Calculated properties

formula & symmetry & system & theory & remark & result \\
\hline
RbCu$_{2}$Se$_{2}$ & I4/mmm, tetragonal & - & r2SCAN+rVV10 & - & net moment 0.00 μB per atom \\
Ba2MgCl6 & P21/c & - & HSE & - & theoretical band gap 6.99 eV \\
iridium & - & (211)-oriented surface & r²SCAN & - & surface energy 3.01 J/m² \\
mullite-type YMn2O5 & - & - & r2SCAN+U (on a learned potential's structures, which DFT didn't relax again where its forces were small, with any size correction from that potential's own relaxations) & - & migration barrier for interstitial H along the easiest path 0.74 eV \\
zirconium molybdate & P$\bar{3}$m1, trigonal & - & r2SCAN+rVV10 & - & static permittivity 12.2 \\
MgAu$_{2}$ & I4/mmm, tetragonal & - & r²SCAN & - & energy of formation -0.47 eV per atom \\
Rb$_{2}$ZnSnSe$_{4}$ & I$\bar{4}$2m, tetragonal & - & HSE & - & theoretical band gap 2.76 eV \\
Sr24Nb15O60(AsO4) & R3m & - & HSE & - & theoretical band gap 5.83 eV \\
Gd$_{3}$ScO$_{6}$ & Cmc2$_{1}$, orthorhombic & - & r²SCAN & - & density 7.23 g/cm³; energy above competing phases 58 meV/atom; cohesive energy 7.02 eV/atom \\
KHg(OCN)$_{3}$ & Pnma, orthorhombic & - & r2SCAN+rVV10 & - & energy of formation -0.65 eV per atom \\
Fe$_{5}$Ga$_{2}$Si & C2/m, monoclinic & (010)-oriented surface & r²SCAN & - & work function 4.43 eV \\
V2As4O15 & P21 & - & r²SCAN & - & energy of formation -1.59 eV per atom \\
chalcopyrite BeSnP$_{2}$ & - & wavelength: 450, thickness: 1000, diameter: 30, bias: 2, gap: HSE06, bands: semilocal & HSE06, with r2SCAN's spin-orbit correction & - & theoretical band gap in the photodiode 1.61 eV \\
Sc$_{2}$SiSe & I4$_{1}$/amd, tetragonal & - & HSE & - & density 4.00 g/cm³; energy above competing phases 46 meV/atom \\
Nb$_{4}$N$_{5}$ & I4/m, tetragonal & (001)-oriented surface & the study of adsorption in HSE06+D4 (starting from r2SCAN's structures) & - & adsorption energy of H by HSE06+D4 -0.16 eV \\
Sr6CaSn(BO3)6 & R-3 & (11-20) surface & G0W0 from r2SCAN, with the vacuum from r2SCAN & about 1.4 eV more on a face of like energy & electron affinity by G0W0 -0.89 eV; ionisation energy by G0W0 at the most stable face 6.19 eV \\
chalcopyrite AgGaS2 & I-42d & - & a search for surface states (r2SCAN) & may differ on a face or cut of like energy & theoretical semilocal surface band gap 1.55 eV \\
CaAgF$_{3}$ & R3c, rhombohedral & - & r²SCAN & - & density 4.39 g/cm³; energy above competing phases 75 meV/atom; cohesive energy 4.45 eV/atom \\
Li$_{3}$V$_{5}$O$_{10}$ & P$\bar{1}$, triclinic & - & r2SCAN+U & - & bulk modulus 97 GPa \\
CuHg2AlSe4 & I-4 & (103) surface & r²SCAN & - & surface energy 0.37 J/m² \\
YCu$_{2}$Te$_{3}$ & C2/m, monoclinic & - & HSE & without spin-orbit coupling & theoretical band gap 0.18 eV \\
NaNi(SO4)F & C2/c & - & r2SCAN+U & - & density 3.60 g/cm³; energy above competing phases -13 meV/atom \\
V5Si3 & I4/mcm & (211) surface & r²SCAN & - & work function 4.50 eV \\
Ho$_{5}$SiS$_{4}$ & I4/m, tetragonal & - & r²SCAN & 4f levels left out & theoretical band gap 0.00 eV \\